Simulation summary

[DFT (PBEsol)] Lu3In2N5 (C2/m): me* = 0.34 m_0
[DFT-LDA] Cu2Ga2SSe3 (C2, no. 5): me* = 0.06 m_0
[GLLB-SC] CaPbTi2O6 (P4mm, no. 99), uniaxially strained by +2.4% along [110] (remark: doubtful): me* = 0.90 m_0
[DFT (PBEsol)] Rb2SBr3I3 (R3m, no. 160), sheared by +4.5% between the [0001] and [1-100] axes (remark: doubtful): me* = 0.25 m_0
[DFT (PBE)] ordered GaP0.125As0.875 (Cm, no. 8): me* = 0.02 m_0
[GLLB-SC] Na2KS3 (Amm2, no. 38) (remark: doubtful): me* = 0.53 m_0
[vdW-DF-cx] CaAl2SnO6 (R32, no. 155), under 10 GPa pressure: me* = 0.33 m_0
[DFT (PBE)] Pb2HfZrO6 (P4mm, no. 99), +1% equibiaxial strain in (100): me* = 0.32 m_0
[DFT (PBE)] GeCTe4 (Cc): me* = 0.51 m_0
[DFT (PBE)] Lu2ZnS4 (Fd-3m, no. 227), with the lattice vectors of Lu2CdS4: me* = 0.20 m_0
[DFT (PBEsol)] InGa5Al2As8 (Cm, no. 8): me* = 0.04 m_0
[DFT (PBEsol)] InAl2P2As (I-4m2) (remark: doubtful): me* = 0.33 m_0
[DFT (PBEsol)] TlNbO4 (Cmmm, no. 65): me* = 0.32 m_0
[DFT (PBEsol)] SrHfSi3O9 (P-6c2, no. 188): me* = 0.49 m_0
[DFT (PBE)] LiH2OCl (Cmcm, no. 63), +0.75% equibiaxial strain in (100): me* = 0.48 m_0
[revPBE] Ge4SnSiN8 (R3m, no. 160), -0.5% equibiaxial strain in (0001): me* = 0.21 m_0
[r2SCAN meta-GGA] Na2GeO3 (Cmc21), +3% biaxial strain in the (001) plane, other dimensions held: me* = 0.43 m_0
[r2SCAN meta-GGA] ordered AlP0.75Sb0.25 (Cm, no. 8), sheared by +3.6% between the [010] and [001] axes: me* = 0.33 m_0
[WC] cubic KBH4 (F-43m, no. 216), uniaxially strained by -1% along [110] (remark: doubtful): me* = 0.65 m_0
[DFT (PBEsol)] YSc4InN6 (Cm): me* = 0.24 m_0
[r2SCAN meta-GGA] MgZn2O3 (P3m1, no. 156), under 4 GPa pressure: me* = 0.25 m_0
[DFT (PBEsol)] MgSnZn2O4 (P-42m), +1.6% uniaxial strain along [001] (remark: doubtful): me* = 0.41 m_0
[WC] ordered Al0.25Ga0.75P (P-43m, no. 215), biaxially strained by +2.4% in the (001) plane, cell otherwise fixed (remark: doubtful): me* = 0.31 m_0
[PBE+D3(BJ)] ordered Sb2Se1.5Te1.5, two-dimensional crystal: me* = 0.12 m_0